Simulation summary

Crystal	Symmetry	System	Theory	Remark	Result
gas-phase dissociative electron attachment e⁻ + RuMeCl2 → RuMeCl + Cl⁻	-	-	PBE0-D3(BJ)//ωB97X-D3(BJ)	not checked against measurements; a ground state's spin is unsure	0 K thermochemical limit for the reaction 0.15 eV
TiSi2	Fddd	bromine in an interstitial position, energetically most favorable site, Br dislodges Si and takes its place, 5 Ti and 10 Si around Br, host Si moved off regular sites	r2SCAN	-	d_min(Br-Ti) 2.59 angstrom; d_min(Br-Si) 2.78 angstrom; off-center displacement of Br from the vacancy at the nearest ideal Si site 0.12 angstrom
gas-phase reaction SiF3(NHiPr) → SiF3(NH2) + propene	-	-	CCSD(T)//PBE0-D3(BJ)	not checked against measurements	ΔH_rxn at 298 K 64.5 kJ/mol
α-cristobalite SiO2(101) surface with 4.9 single silanol groups per nm²	-	band of the antisymmetric deformation of CH3 bonded to N (8 modes per cell) at the reacting site before the step O-Hf(C5H5)(NMe2)2* → O-HfH(C5H5)(NMe2)* + MeN=CH2 (earlier: HfCp(NMe2)3 binds at O-H and loses NMe2 as HNMe2), A_cell = 1.6 nm²	PBEsol	such values missed their lab check in r2SCAN+rVV10	harmonic freq. (intensity-weighted avg.) 1415 1/cm
reaction Ta((CH3)3CN)(N(CH3)2)3(g) + Si2H6(g) → TaSi2(s) + CH3C(CH2)CH3(g) + 2 CH3NCH2(g) + 2 HCN(g) + 13/2 H2(g)	-	-	rev-vdW-DF2	this method missed its lab check, putting depositions too far uphill	reaction energy without zero-point or thermal corrections 6.27 eV; Gibbs free energy of reaction at 200 °C and 1 bar partial pressure of each gas -0.99 eV; Gibbs free energy of reaction at 300 °C and 1 bar partial pressure of each gas -2.25 eV; Gibbs free energy of reaction at 400 °C and 1 bar partial pressure of each gas -3.53 eV
polar o-phase (Pca21) Hf0.5Zr0.5O2 (011) film with 8 layers of metal ions and vacuum on both sides	-	polar direction c, Hf/Zr/Hf/Zr plane sequence, each surface loses 3 O and gains as many NH per 37 Å² cell	r2SCAN+rVV10	not checked against measurements; includes the effect of the field from its faces' net charge; it may have no barrier to the lower form; only metastable	excess normal force per unit width per face along the 5.25 Å cell edge (positive in tension) 0.57 N/m; surface excess stress per side of the slab, at right angles to the 5.25 Å cell axis (negative if compressive) 6.22 N/m; excess shear stress per face along the 5.25 Å cell edge (absolute value) 0.03 N/m
N in place of one Ru atom 4.3 Å below the Al-terminated RuAl(100) surface	-	N relaxes off the site	rev-vdW-DF2	-	vertical offset of N above the highest atoms of the clean substrate -2.74 angstrom; deviation of the nitrogen atom from the regular lattice position 2.17 angstrom; minimum N–Al interatomic distance 1.81 angstrom; minimum N–Ru interatomic distance 2.10 angstrom; QTAIM charge of N -1.65 e; greatest distance moved by a host atom 0.32 angstrom
4H-SiC	P63mc	interstitial C next to interstitial H, 4H polytype, charge 0, Cs symmetry, local vibrational mode: the 2nd highest of 7, a bend or wag of H across its bond to C	r2SCAN	-	mode kinetic energy fraction on the defect H 0.73; fraction of the mode's kinetic energy on one C atom 1.40 Å from the defect C atom 0.22; mode kinetic energy fraction on the defect C 0.04; vibration angle of the defect's H atom with respect to the c-axis 51 degrees